{"compound": "Co2P2Sr", "space_group": "P3_221, trigonal", "method": "r2SCAN", "remark": "without LO-TO splitting", "maximum zone-center phonon frequency (no LO-TO splitting) [cm^-1]": 440}
{"compound": "AlB2GaSb4", "space_group": "Cm, monoclinic", "method": "SevenNet-0 (machine-learned potential)", "remark": "without LO-TO splitting", "maximum zone-center phonon frequency (no LO-TO splitting) [cm^-1]": 511}
{"compound": "Se4TiZr", "space_group": "P2/m, monoclinic", "system": "ε = -3% along [010], all other strain components zero", "method": "HSE06+D3(BJ)", "remark": "without LO-TO splitting", "maximum zone-center phonon frequency (no LO-TO splitting) [cm^-1]": 323}
{"compound": "F2H4N2Sn", "space_group": "C2/m, monoclinic", "method": "rVV10", "remark": "without LO-TO splitting", "maximum zone-center phonon frequency (no LO-TO splitting) [cm^-1]": 3374}
{"compound": "CaHf2Pt2", "space_group": "I4/mmm", "method": "HSE06", "remark": "without LO-TO splitting", "maximum zone-center phonon frequency (no LO-TO splitting) [cm^-1]": 188}
{"compound": "PbSeTe4Zn4", "space_group": "R3m, rhombohedral", "method": "PET-OMat-S (machine-learned potential)", "remark": "without LO-TO splitting", "maximum zone-center phonon frequency (no LO-TO splitting) [cm^-1]": 192}
{"compound": "BiFO2Pb", "space_group": "P2_1/m, monoclinic", "system": "ε = +1.5% along [001], all other strain components zero", "method": "r2SCAN", "remark": "without LO-TO splitting", "maximum zone-center phonon frequency (no LO-TO splitting) [cm^-1]": 480}
{"compound": "paraelectric barium aluminate", "method": "rigid-ion Morse (force field)", "remark": "doubtful: the result may have an error that comes from the set-up or the analysis; without LO-TO splitting", "maximum zone-center phonon frequency (no LO-TO splitting) [cm^-1]": 909}
{"compound": "Pd3Si", "space_group": "Pm-3m, cubic", "system": "constrained to the Ni3Si lattice", "method": "r2SCAN", "remark": "without LO-TO splitting", "maximum zone-center phonon frequency (no LO-TO splitting) [cm^-1]": 448}
{"compound": "SnHg2TeSSe", "space_group": "P21", "system": "at 1 GPa", "method": "PBEsol", "remark": "without LO-TO splitting", "maximum zone-center phonon frequency (no LO-TO splitting) [cm^-1]": 269}
{"compound": "Ni3Sn4", "space_group": "C2/m", "system": "at 20 GPa", "method": "PET-OMat-S (machine-learned potential)", "remark": "without LO-TO splitting", "maximum zone-center phonon frequency (no LO-TO splitting) [cm^-1]": 309}
{"compound": "Ag2CdS4Si", "space_group": "Pmn2_1, orthorhombic", "system": "-2.4% isotropic strain within the (010) plane", "method": "r2SCAN", "remark": "without LO-TO splitting", "maximum zone-center phonon frequency (no LO-TO splitting) [cm^-1]": 527}